## non-crystalline In-Zn oxide of metal composition In:Zn = 5:1, O atom (bonded to 2 In and 1 Zn; 2.81 Å from the defect) at an O vacancy (charge 0; the missing O was bonded to 3 In; nearest metals In at 1.8 Å, In at 1.9 Å, In at 2.2 Å, Zn at 3.4 Å and Zn at 3.5 Å)
r²SCAN results
remark: not checked against measurements; a learned potential made the glass; it may ionize in a larger cell; includes a lasting rearrangement of the glass; with the core hole its sign may differ
initial-state O 1s binding-energy shift (relative to its element's mean in the defect-free film): -0.59 eV
initial-state O 1s binding-energy shift (relative to the same atom without the defect): 0.24 eV

## otherwise Cl-covered Ge(001)-2×1, reaction Si3H8(g) → Si2H5* + SiH3* (dissociative adsorption) at the two atoms of one dimer (bare Ge and bare Ge), 2.56 nm² cell
rev-vdW-DF2//r2SCAN+rVV10 results
remark: r2SCAN+rVV10 missed its lab check on barriers; one fragment hasn't reached its own site
activation barrier (from the adsorbed state): 0.50 eV
overall barrier (largest rise from any state to a later one): 0.50 eV

## alpha-quartz silicon(IV) oxide (space group P3221), hydrogen–vacancy complex (H_i–V_Si), total magnetic moment 1 μB for q = 0 and 0 μB for q = -1, metastable configuration at q = -1
DD-r2SCAN results
remark: the carrier moves to other atoms on the way, and a lower barrier may exist; one vibration describes it poorly; such barriers missed their lab check, and real ones can be far lower
Marcus capture barrier (hole capture at charge -1): 1.27 eV

## ordered Hf0.5Zr0.5O2 (space group Pc), tantalum–aluminum complex (Ta_Hf–Al_Hf), polar orthorhombic, layer-by-layer Hf/Zr ordering on (001), defect charge -1, total spin 1/2, defect point group ≈ C1
r2SCAN on HSE06 geometries results
net spin on all the Al atoms: 0.00 electrons
net spin on all the Hf atoms: 0.02 electrons
net spin on all the O atoms: 0.23 electrons
net spin on all the Ta atoms: 0.65 electrons
net spin on all the Zr atoms: 0.11 electrons

## Si-substituted diamond (Fd-3m, Si/(Si+C) = 1.56%, Si content 2.8×10²¹ cm⁻³), periodically doped with neutral impurities, r2SCAN cell parameters from before doping, excluding SOC
LAK on r2SCAN geometries results
remark: not checked against measurements
number of free carriers per dopant in the host's bands: 0.00

## gaseous Pt(CO)3(py)⁺, doublet, cation of: tricarbonyl(pyridine)platinum
ωB97X-D3(BJ) results
Hirshfeld charge on the Pt atom: 0.30 e
Hirshfeld charge on each carbonyl ligand: 0.11 e
Hirshfeld charge on the pyridine ligand: 0.36 e
Hirshfeld spin population on the Pt atom: 0.45
Hirshfeld spin population on each carbonyl ligand: 0.15
Hirshfeld spin population on the pyridine ligand: 0.10

## hydroxylated anatase TiO2(001), with 4.7 terminal OH per nm², reaction O-H* + Ti(OEt)4 → O-Ti(OEt)3* + EtOH (first ligand exchange), 1.28 nm² cell
r2SCAN+rVV10 results
remark: this method missed its lab check on barriers; no saddle was found; other bonds change too; the barrier from the intact adsorbed state is unknown; the path ends above the lowest product, and the step's own rise may be far lower; the path is probably at a poor site
overall barrier (largest rise from any state to a later one, desorption included): 0.69 eV

## bare Cu(110), ordered monolayer of the amine C4H11N (R-NH2 → RNH2*, R = butyl), 4.46 molecules per nm², 2 per cell
rev-vdW-DF2 results
remark: this kind of calculation missed its lab check; such changes were mostly too negative; a thicker slab binds a little more weakly
change in work function on coating: -2.48 eV

## bulk GaP (F-43m) in which 3.12% of the gallium sites are occupied by tin (impurity density 7.7×10²⁰ cm⁻³), periodically doped with neutral impurities, r2SCAN cell parameters from before doping, excluding SOC
HSE06 on r2SCAN geometries results
remark: this method missed its lab check
calculated change in the band gap on doping (between the host-like band edges): -0.053 eV

## hydroxylated (0001) slab of wurtzite ZnO (bridging OH: 5.6 nm⁻²), surface Zn atom (bonded to 4 O; 1.3 Å below the adsorbate-free surface's top heavy atom) beside intact adsorbed H2S, adsorption density 0.92 nm⁻²
r2SCAN+rVV10 results
remark: the slab has an unscreened polarization field; at best metastable, as a reacted form is lower; a bond of the surface opens
shortest bond length Zn-O: 1.97 Å
longest bond length Zn-O: 2.09 Å

## the reaction SiH(CH3)3* → Si(CH3)3* + H* on Ir(111) precovered with 7.8 Cl per nm², 1.03 nm² cell
RPBE//rev-vdW-DF2 results
remark: the search may have missed a lower arrangement of the layer; the reactant is unbound in this method, so this means little
activation barrier from the adsorbed reactant: 1.60 eV

## N at the O site near the SiO2-on-GaN polar-face interfaces, depth 2.6 Å in a-SiO2 from interface 2 with the N face (000-1) of GaN, site with 2 Si neighbours
HISS results
remark: one site in one model; the same calculation in HSE06 missed its lab check
transition level above valence band of GaN (+1/0): 1.43 eV
transition level above valence band of GaN (0/-1): 2.64 eV

## 1T-PtS2 monolayer, free-standing, with adjacent upper-face and lower-face S vacancies at minimum separation and one Nb atom, as adsorbed, periodic sheet model with 46 atoms
r2SCAN+rVV10 results
highest filled level relative to the vacuum (on the atom's side): -5.40 eV
lowest empty level relative to the vacuum (on the atom's side): -4.85 eV

## a single Cu adatom on Pt(111) with a quarter monolayer of C
r2SCAN+rVV10 results
remark: not checked against measurements; a lower route may have been missed; the program warned about an electronic state; the added element's arrangement is assumed
hopping diffusion barrier in the easiest direction: 0.498 eV

## parallel bilayer of GaSe-type AlSe in AbbA BccB stacking, stacking order: bottom → top, anions: uppercase
r2SCAN+rVV10 results
remark: not checked against measurements
valence band maximum relative to the vacuum above (at 0.21 of the way from Γ to K): -5.814 eV
share of the valence band maximum on layer 1 from the bottom: 50 %
share of the valence band maximum on layer 2 from the bottom: 50 %
conduction band minimum relative to the vacuum above (at M): -3.876 eV
share of the conduction band minimum on layer 1 from the bottom: 44 %
share of the conduction band minimum on layer 2 from the bottom: 56 %

## zirconium oxide (ZrO2) (space group P21/c), monoclinic baddeleyite phase, a < b < c, β = 99°, [100] tension, all other stress components relaxed
HSE06 on r2SCAN geometries results
remark: the same calculation in r2SCAN missed its lab check; the functionals may not fail in the same way
ideal tensile strength (estimated at r2SCAN's peak strain): 26.5 GPa